First-principles data

[r2SCAN+rVV10] organosilicate glass (SiCOH) with one methyl group to each Si (modelled as Si22C22O33H66), one He atom, at one cell's bottleneck, centred 1.73 Å from the nearest atom of the undisturbed glass, closest contact He to H 2.23 Å (remark: not checked against measurements; the glass is a bond-switching model): energy barrier for permeation from the gas phase to the highest saddle point on the most favourable path through the glass = 0.07 eV, activation energy for diffusion, from the most stable site to the top of the easiest path through the glass = 0.10 eV, zero-point energy correction to the permeation barrier = 0.02 eV
[rev-vdW-DF2//r2SCAN+rVV10] O adsorbed on clean Al(100), coverage 3.1 nm⁻², 1.27 nm² cell (remark: a rebuilt layer, which a real surface needn't reach; r2SCAN+rVV10 missed its lab check on level shifts): work function = 4.32 eV, ΔWF vs. unmodified surface = -0.12 eV
[RPA@PBEsol//r2SCAN+rVV10] rearranged form of bare β-Si3N4(0001), after replacing 2.7 N per nm² by 3 Cl each, reaction N(surface) + 3 HCl(g) → 3 Cl(surface) + NH3(g), 1.50 nm² cell (remark: not checked against measurements; a rebuilt layer, which a real surface needn't reach; its edge-sharing tetrahedra may be unusually reactive): mean reaction energy between zero coverage and this coverage = -5.07 eV
[ωB97M-V//ωB97X-D3(BJ)] gas-phase dissociation Mo(PhEt)(CO) → Mo(PhEt) + CO, PhEt: ethylbenzene (remark: not checked against measurements; far from the other functionals): BDE at 0 K = 1.85 eV
[r2SCAN+rVV10] bare molybdenum(110), trichloro(propyl)silane adsorbed, 1.12 nm² cell: ΔE_ads for the molecularly adsorbed state (negative = stable) = -1.02 eV
[PBEsol ΔSCF on HSE06 geometries] model 3 of the SiO₂/Si(001) interface, Si atom (bonded to 1 O at 1.66 Å and 3 Si at 2.29 to 2.61 Å; 1.4 Å from the defect's centre; 0.9 Å into the Si from the interface) at an O vacancy (charge 0; 0.4 Å into the Si from the interface) in a stack (remark: atoms' shifts narrowly missed their lab check; one small model of the interface; the frozen core made Si's shifts 12% too large in test molecules): BE(Si 2p) − mean BE(Si 2p inside defect-free Si) = 0.77 eV, Si 2p binding energy shift due to initial-state effects, relative to the line averaged over the silicon interior before the defect is introduced = 0.54 eV, final-state shift ΔEFS(Si 2p) from the mean line inside defect-free Si = 0.23 eV
[r2SCAN+rVV10] monoclinic (P21/c) HfO2 with Gd on 6.25% of the cation sites and compensating vacancies on 1.56% of the O sites, clamped to the polar phase's (001) plane at +2% biaxial strain, in its own lowest orientation, one quasi-random Hf30Gd2O63 cell: theoretical density = 9.915 g/cc, effective polar phonon wavenumber = 340 cm⁻¹
[LAK with a full core hole on r2SCAN geometries] non-crystalline In–Ga–Zn oxide with [In]:[Ga]:[Zn] = 5:1:6, O atom (of a hydroxyl; neighbours Zn at 2.10 Å (which has 4 O), In at 2.28 Å (5 O), In at 2.36 Å (6 O); H at 0.998 Å; 1.0 Å from the defect) at interstitial H (charge +1; as a hydroxyl; nearest metals Zn at 2.5 Å, In at 2.6 Å, In at 2.7 Å, In at 3.1 Å and Ga at 3.2 Å), 1 eV broadening, energy scale calibrated to ZnO's measured peak (remark: not checked against measurements; a learned potential made the glass): O K-edge absorption cross section at the 1st of 2 peaks = 0.83 Mb, O K-edge XAS intensity at the top of peak 2 of 2 (as a cross section) = 1.23 Mb
[r2SCAN+rVV10] distorted, bare (100) slab of cubic TaN, surface Ta atom (bonded to 5 N and H, and to C of the adsorbate; 0.7 Å below the adsorbate-free surface's top heavy atom) beside intact adsorbed SiMe3(NHSiMe3), coverage 0.65 per nm² (remark: the thin slab distorts; the surface is metastable, as it has a lower form; at best metastable, as a reacted form is lower): min. Ta-N bond distance = 2.16 Å, longest Ta–N bond = 2.31 Å, interatomic distance between bonded Ta and H atoms = 2.30 Å, length of the Ta-C bond to the adsorbed species = 2.68 Å
[r2SCAN-D4//ωB97X-D3(BJ)] gas-phase ion-pair formation e⁻ + WO2(OiPr)2 → WO(OiPr)2⁺ + O⁻ + e⁻ (remark: not checked against measurements): thermochemical threshold Eth(0 K) = 12.50 eV
[r2SCAN with semicore states] non-crystalline In–Ga–Zn oxide with [In]:[Ga]:[Zn] = 2:2:1, O atom (bonded to 2 In, 1 Ga and 1 Zn at 1.91 to 2.37 Å), defect-free, quenched sample 2 (remark: such values missed their lab check; a learned potential made the glass): nuclear quadrupole coupling constant C_Q of ¹⁷O = 2.69 MHz
[DD-r2SCAN] GaInO₄Zn (space group P2/m, No. 10), nearest-neighbor Sn(In)–V(O) pair, with its cations ordered, on the In site with 6 O neighbours at a mean 2.19 Å and the O site with 3 In + 1 Zn neighbours at a mean 2.12 Å, net spin 1 μB at charge +2 and 0 μB at charge +1 (remark: one charge is never the lowest (negative U); the pair isn't bound at some charges; such values missed their lab check): vertical emission energy for radiative capture of an electron by the defect in charge state +2 = 0.52 eV, vertical optical transition energy for electron ionization at q = +1 = 2.61 eV, vertical transition energy for radiative hole capture, initial charge state +1 = 1.48 eV, Franck-Condon photoionization energy for hole release from charge +2 = 3.57 eV
[DFT-LDA] rutile TiO2 with 1 Sr for Ti and 2 Ta for Ti in 8 formula units, lowest arrangement found, stress-free, space group Cm, the ideal rutile cell's axes a ≤ b (remark: the same calculation in r2SCAN+rVV10 missed its lab check; the cell is polar, so this may be a frozen ferroelectric's response; undoped rutile TiO2 comes out much too soft): soft-mode frequency along the a axis = 191 cm⁻¹, soft-mode wavenumber along b = 191 cm⁻¹, wavenumber of the soft transverse optical phonon polarised along c = 111 cm⁻¹, soft-mode share of the a-axis lattice permittivity = 0.19, fraction of the b-axis ionic permittivity due to the soft mode = 0.19, fraction of the c-axis ionic permittivity due to the soft mode = 0.36
[HSE06 on r2SCAN geometries] ZnS (space group F-43m), slip by 1/2[1-10] on (111), in the shuffle set, under 3% tensile strain along the plane's normal, counting the work against that constant stress (remark: not checked against measurements): γus (normal relaxation only) = 937 mJ/m²
[RPBE//rev-vdW-DF2] the reaction Al(C2H5)2(Cp)* → Al(C2H5)(Cp)* + C2H5* on Al/Rh-terminated RhAl(110): forward barrier Ea,fwd, referenced to the adsorbed reactant = 0.24 eV, ETS − E(gas-phase reactant) = -0.22 eV
[transition-state theory on optB88-vdW//r2SCAN+rVV10] Cu₂O(100) model of the Cu native oxide, with 5.6 bridging OH sites per nm², reaction [C2H3O2]* + Ru(tmm)(CO)3 → [C2H3O2]Ru(tmm)(CO)2* + CO (Ru(tmm)(CO)3 = tricarbonyl(trimethylenemethane)ruthenium) at a full inhibitor layer of acetic acid (bound by AcOH + OH* → C2H3O2* + H2O; 5.6 per nm²), less one molecule per cell,, 1.43 nm² cell, gas at 10 Pa (remark: not checked against measurements; an unconfirmed saddle; with estimated vibrations): activation energy for reaction out of the adsorbed state from the Arrhenius equation at 250 °C = 2.08 eV, log10 of the rate constant from the adsorbed state in s⁻¹ at 250 °C = -7.7, log10 of the reverse rate constant in s⁻¹ at 250 °C = 7.7, log10 of the reactive sticking probability at 250 °C = -18.0